RPBE//r2SCAN+rVV10 run on H-terminated Si(001)-(2×1) under −3.0% in-plane strain, neutral Ge atom on Si's site, 2.22 nm² cell (remark: r2SCAN+rVV10 missed its lab check) finished: segregation energy from the ninth atomic layer to the sixth atomic layer (negative if favourable) = 0.00 eV